Calculated properties

model 3 of the SiO$_{2}$/Si(001) interface, Si atom (bonded to 1 H at 1.48 Å and 3 Si at 2.31 to 2.33 Å; bonded to the added H; 2.1 Å into the Si from the interface) at a Si vacancy with added 3 H (charge +1; 3.3 Å into the Si from the interface) in a stack by HSE06 (remark: one small model of the interface) → ground-state IAO charge of Si -0.01 e
hexagonal La2O3 (P-3m1), F on O's site next to Hf on La's site, in its lowest form at each charge by DD-r2SCAN (remark: not checked against measurements) → defect relaxation volume in charge state -1 at E$_{F}$ = E$_{VBM}$ 0.8 Å³, relaxation volume for q = -1, E$_{F}$ at the CBM 0.3 Å³